DFT results

Task: estimate the r2SCAN result for nickel titanium sulfide (NiTi2S4) (Fd-3m).
Answer: plasmonic quality factor −ε1/ε2 at 633 nm 0.41, solar absorptance of an opaque sample 51 %, luminous transmittance of a 10 nm thick film 47 % and average interband ε₂ between 800 and 2500 nm 32